Calculated properties

r2SCAN ΔSCF on r2SCAN+rVV10 geometries gives a C atom (in C6H19AlHfN3O2; bonded to 3 H and N; one of 6 alike) of the adsorbed product of the step Al-O-H* + Hf(NMe2)4 → Al-O-Hf(NMe2)3* + HNMe2 (earlier: AlMe3 monomer binds at O-H and loses Me as CH4, then H2O replaces the grafted group's Me with OH, releasing CH4 (twice)) on α-cristobalite SiO2(101) with 4.9 single silanols per nm² (coverage 0.61 per nm²) (remark: not checked against measurements; the product may have lower forms) a C 1s core-level shift (CLS) vs. C bonded to 3 H and N in gas-phase TDMAH, averaged over 8 such atoms of -0.04 eV, a C 1s ΔE$_i$, initial-state part, relative to C bonded to 3 H and N in gaseous Hf(NMe2)4, averaged over 8 such atoms of 0.52 eV and a C 1s core-level shift, final-state (screening) term, referenced to the average over 8 C bound to 3 H and N in gaseous TDMAH of -0.56 eV.